HSE12s gives Cd2Ge2PSbAs2 (C2) a theoretical energy gap of 0.62 eV. v2-sregTM predicts that As1 Ga2 In4 P5 (P3m1) has a conduction-band effective mass of 0.07 mₑ. OFR2 gives Al1 Sc3 (I4/mmm) a N(E) within ~0.2 eV of EF of 1.244 states/eV per atom and an average vF of 1.787 10⁵ m/s. DFT (r2SCAN) predicts that PdAgSn4 (P4/mmm) has a room-temperature resistivity of 18.0 μΩ·cm. DFT (LDA) predicts that Si2 Ta1 V2 (P4/mbm) has a theoretical energy gap of 0.00 eV. vdW-DF2 gives CdHOBr (P63mc) (+1.5% biaxial strain in the (0001) plane) a mean atomic volume of 18.4 Å³ per atom. TM predicts that ordered Cu2ZnSiSe0.5S3.5 (Pm) has a conduction-band effective mass of 0.22 mₑ. DFT (PBEsol) gives ordered Ba0.75Ca0.25Te (P4/mmm) an εs of 16.7. HSEsol predicts that Cu8 In2 Ni1 Pd1 (Immm) has a theoretical energy gap of 0.00 eV. HSE06+D3(BJ) gives Cl2 La1 Se2 (C2/m) a formation energy from the elements of -1.70 eV/atom. hybrid DFT (HSE06) predicts that Cu1 I1 O6 Sr1 (P312) ([1-100] axis strained uniaxially by +1.5%) (remark: doubtful: two programs disagree under PBEsol) has a strain energy Es of 1.454 meV per atom and a tension-positive uniaxial stress of 2.311 GPa. WC gives Al4 As1 N1 P2 (Pmm2) (remark: doubtful) a harmonic mean of the directional hole effective masses of 0.365 mₑ. DFT (PBEsol) predicts that In4AlSb5 (I-4m2) has a mean atomic volume of 33.5 Å³ per atom. MACE-MPA-0 (machine-learned potential) predicts that V4GaGe (P4/mmm) has a G_VRH of 73.80 GPa, an E_Hill of 194.2 GPa, an elastic stiffness coefficient c11 of 226.7 GPa, an elastic stiffness coefficient c12 of 160.4 GPa, an elastic stiffness coefficient c13 of 131.2 GPa and an elastic stiffness coefficient c33 of 287.1 GPa. r2SCAN+SOC predicts that ordered Ta0.5Nb1.5CP (P3m1) has a N(E) within ~0.2 eV of EF of 0.321 states/eV per atom. DFT (r2SCAN) gives Bi2 Na2 O2 S1 Se1 (P4mm) ([001] axis strained uniaxially by +0.75%) a lattice parameter a of 4.032 angstrom, a c-axis lattice parameter of 9.465 angstrom, a crystallographic density Dx of 6.550 g/cm3, an average distance from each atom to its closest neighbor of 2.538 angstrom, a distance from sodium to the closest atom in its first coordination shell of 2.700 angstrom and a largest Na–ligand distance in the first coordination shell of 2.851 angstrom. PET-MAD-S 1.6 (machine-learned potential) predicts that C3 N6 Y2 (C2/m) has a G_VRH of 44.46 GPa, an E_Hill of 116.5 GPa, a polycrystalline Poisson's ratio ν (Hill average) of 0.311, a speed of sound (longitudinal, polycrystalline) of 6.786 km s⁻¹, a shear sound speed (polycrystalline) of 3.556 km s⁻¹ and an elastic Debye temperature θD of 506.4 K. WC predicts that Ag5 Al1 (P4/mmm) (P = 1.5 GPa) has a lowest Γ-point phonon frequency excluding acoustic modes (imaginary reported as negative) of 62.49 cm-1. DFT (r2SCAN) gives H4 Mg1 Na2 (I4/mmm) a mean atomic volume of 12.2 Å³ per atom. hybrid DFT (HSE06) predicts that Au1 Lu1 O2 (P63/mmc) (remark: without LO-TO splitting) has a highest optical phonon frequency at Γ of 697 cm-1. DFT (r2SCAN) gives ordered ZnS0.5Se0.25Te0.25 (P4mm) a mean atomic volume of 20.0 Å³ per atom. r2SCAN+D4 predicts that As1 Ga1 S4 (I-4) has a mean atomic volume of 23.4 Å³ per atom. evGW0@r2SCAN predicts that K1 La2 Nb1 O6 (C2/m) (biaxially strained by +1.5% in the (010) plane) has a theoretical minimum direct band gap of 5.875 eV. DFT (PBEsol) gives Ba2BeN2 (I4/mmm) (+1.5% uniaxial strain along [100]) a mean atomic volume of 19.9 Å³ per atom.